We ran r2SCAN ΔSCF on a defect pair of carbon replacing oxygen and carbon replacing oxygen in α-quartz silicon dioxide (space group P3_221) (charge 0, atom: C with 1 C at 1.39 Å and 2 Si at 1.87 to 1.89 Å, part of the defect) (remark: such values missed their lab check) and found that its core-level C 1s binding-energy shift (relative to C on Si's site at charge 0) is -7.90 eV, its initial-state part of the C 1s shift (relative to C on Si's site at charge 0) is -6.58 eV and its final-state (screening) part of the C 1s shift (relative to C on Si's site at charge 0) is -1.32 eV. When a C atom (bonded to H, 2 C and Mg; one of 2 alike) of intact adsorbed MgCp2 on uncovered (0001) face of ruthenium (adsorbed at an areal density of 0.99/nm²) is calculated with PBEsol ΔSCF on r2SCAN+rVV10 geometries (remark: not checked against measurements; partly dissociated, with a bond stretched by over 18%), the core-level C 1s binding-energy shift (relative to C bonded to H, 2 C and Mg in gaseous MgCp2, after adding the adsorbate-free surface's work function) is -0.43 eV.